{"compound": "monoclinic In6Sn", "space_group": "No. 12", "system": "+1.5% biaxial strain in the (001) plane", "method": "GGA-PBEsol", "length of lattice vector a [angstrom]": 22.85, "length of lattice vector b [angstrom]": 5.037, "lattice parameter c [angstrom]": 3.226, "mass density [g/cm^3]": 7.356, "mean NN distance [angstrom]": 3.200, "shortest center-to-vertex distance in the Sn coordination polyhedron [angstrom]": 3.226}
{"compound": "tetragonal Mo3P", "space_group": "No. 121", "system": "+1% biaxial strain in the (001) plane", "measured": "unstrained Mo3P (tetragonal, I-42m): density = 9.07 g/cm³; unstrained Mo3P (α-V3S type, I-42m): a = 9.794, c = 4.827 Å", "method": "GGA-PBE", "length of lattice vector a [angstrom]": 9.932, "lattice parameter c [angstrom]": 4.802, "mass density [g/cm^3]": 8.942, "mean NN distance [angstrom]": 2.480, "shortest center-to-vertex distance in the Mo coordination polyhedron [angstrom]": 2.456, "maximum first-shell Mo–neighbour separation r_max [angstrom]": 3.225}
{"compound": "tetragonal SrRuO3", "space_group": "No. 140", "system": "+1% uniaxial strain along [110]", "measured": "unstrained SrRuO3 (orthorhombic, Pnma): density = 6.484 g/cm³", "method": "GGA-PBE", "length of lattice vector a [angstrom]": 5.583, "lattice parameter c [angstrom]": 8.017, "mass density [g/cm^3]": 6.291, "mean NN distance [angstrom]": 2.117, "shortest center-to-vertex distance in the O coordination polyhedron [angstrom]": 1.996, "maximum first-shell O–neighbour separation r_max [angstrom]": 2.017}
{"compound": "Nb6AsP5", "space_group": "Cm", "system": "+2% uniaxial strain along [001]", "method": "GGA-PBE", "length of lattice vector a [angstrom]": 11.92, "length of lattice vector b [angstrom]": 3.347, "lattice parameter c [angstrom]": 10.28, "mass density [g/cm^3]": 6.659, "mean NN distance [angstrom]": 2.548, "shortest center-to-vertex distance in the As coordination polyhedron [angstrom]": 2.602}
{"compound": "orthorhombic Ag5NiSn2", "space_group": "No. 25", "system": "at 6 GPa", "method": "LDA", "length of lattice vector a [angstrom]": 4.536, "length of lattice vector b [angstrom]": 5.599, "lattice parameter c [angstrom]": 5.017, "mass density [g/cm^3]": 10.89, "mean NN distance [angstrom]": 2.734, "shortest center-to-vertex distance in the Sn coordination polyhedron [angstrom]": 2.669}
{"compound": "monoclinic BiSbTe3", "space_group": "No. 8", "method": "PBE+D3(BJ)", "length of lattice vector a [angstrom]": 15.37, "length of lattice vector b [angstrom]": 4.278, "lattice parameter c [angstrom]": 9.683, "mass density [g/cm^3]": 7.462, "mean NN distance [angstrom]": 2.943, "lattice angle β of the conventional cell [°]": 94.12}
{"compound": "hexagonal ZrMoN2", "space_group": "No. 187", "system": "-0.5% biaxial strain in the (0001) plane", "method": "GGA-PBEsol", "length of lattice vector a [angstrom]": 3.605, "lattice parameter c [angstrom]": 4.429, "mass density [g/cm^3]": 7.167, "mean NN distance [angstrom]": 2.081, "shortest center-to-vertex distance in the N coordination polyhedron [angstrom]": 2.081, "maximum first-shell N–neighbour separation r_max [angstrom]": 2.215}
{"compound": "MoNiB", "space_group": "Pnma", "method": "GGA-PBE", "length of lattice vector a [angstrom]": 5.735, "length of lattice vector b [angstrom]": 3.263, "lattice parameter c [angstrom]": 6.633}